* amorphous In-Ga-Zn oxide (In:Ga:Zn = 2:1:2), O atom (bonded to 1 Ga and 3 Zn; 2.85 Å from the defect) at an O vacancy (charge +2; the missing O was bonded to 1 In, 1 Ga and 1 Zn; nearest metals Ga at 1.9 Å, Zn at 2.0 Å, In at 2.6 Å, Ga at 3.3 Å and Ga at 3.3 Å): HSE06 on r²SCAN geometries (remark: such values missed their lab check; a learned potential made the glass; includes a lasting rearrangement of the glass) electric quadrupole coupling constant C_Q of the O-17 nucleus 3.22 MHz
* entrance-channel complex of the gas-phase WOF4 + SiH2I2 → WOF3I + SiH2FI exchange reaction, 2S+1 = 1: ωB97M-V//ωB97X-D3(BJ) (remark: not checked against measurements) enthalpy at 298 K with respect to the infinitely separated reactants -26.4 kJ/mol
* Zr at the Ir(111)‖3C-SiC(111) coincidence interface, SiC being Si-terminated, one solute per 0.77 nm² of interface, lattice-matched at 4:3 surface cells with a 30° twist, mismatch strain of 1.9% and 1.9% taken up by SiC: RPBE (remark: the same calculation in r2SCAN missed its lab check; an idealized interface, with no sites tried inside the SiC; the conductor would break within itself first; includes a transfer of charge that parted faces wouldn't have) Rice-Wang change in work of separation per solute atom, solute on the SiC fracture surface (negative if embrittling) 2.62 eV
* alpha-BeO, interstitial hydrogen atom adjacent to lithium at the beryllium position, lowest formation energy configuration for each q: DD-r²SCAN (remark: not checked against measurements) V_rel (q = +1, EF = VBM) 7.0 Å^3, relaxation volume in charge state +1 with the Fermi level at the conduction band minimum 15.1 Å^3, linear strain dependence of the formation energy under in-plane biaxial tension on (001), defect charge +1, Fermi level pinned at the valence band edge -101 meV/%, strain derivative of the defect formation energy for uniaxial stress along [100] (tensile strain positive), charge state +1, EF at the VBM, minimum over defect orientations -41 meV/%, formation energy change per unit tensile strain under [100] uniaxial stress, highest value over orientations, q = +1, EF at the valence band maximum -36 meV/%
* 4H-polytype SiC(0001) with every topmost Si atom bearing one OH, ordered monolayer of the aminosilane C15H33NSi (O-H* + R-SiMe2(NMe2) → O-SiMe2R* + HNMe2, R = undec-10-enyl): r²SCAN+rVV10 on rev-vdW-DF2 geometries (remark: not checked against measurements; on the hexagonally stacked one of this polytype's two terraces; a small difference, which magnifies errors; at one density or more, the reference surface relaxed to a lower form) differential reaction energy per molecule from 2.04 to 2.44 molecules/nm² (negative = favorable) -0.3 eV, differential reaction energy per molecule from 2.44 to 3.05 molecules/nm² (negative = favorable) -1.2 eV
* wurtzite AlN in P63mc, Hf on Al's site next to Hf on Al's site, charge +1, spin 1/2, about Cs symmetry, nucleus: Al with 4 N at 1.87 to 1.91 Å, 3.08 Å from the atom with the most spin: PBEsol on HSE06 geometries (remark: the isotropic part lacks core polarization) ²⁷Al isotropic hyperfine coupling constant 2.08 MHz, axial part b of the aluminum-27 hyperfine interaction (A∥ = A_iso + 2b) 3.99 MHz
* O-site F dopant in a-InGaZnO4, on O site, pre-defect bond distances to Ga/Zn/Zn = 1.83/1.93/1.96 Å: DD-PBE0 (remark: a learned potential made the glass; not checked against measurements; one site in one model; one of its charges may have a lower form; the ion has left its site, so it's more like an interstitial near a neutral vacancy; includes a lasting rearrangement of the glass) Ec − ε(1+/1-) -0.63 eV
* clean (-111)-oriented monoclinic ZrO2 surface, surface O atom (bonded to 3 Zr, and to Hf of the adsorbate; 0.8 Å below the adsorbate-free surface's top heavy atom) beside the adsorbed product of the step Hf(NMe2)3* → Hf(NMe2)2* + NMe2* (earlier: Hf(NMe2)4 dissociates at its bond to NMe2), adsorbate coverage of 0.75 per nm²: HSE06 ΔSCF on r²SCAN+rVV10 geometries (remark: its lab check passed, but had no case like this; the product may have lower forms) O 1s core ionization energy (relative to the vacuum level of the surface with no adsorbate, calibrated using one experimental peak) 535.61 eV, O 1s chemical shift referenced to the substrate's own O 1s line 0.43 eV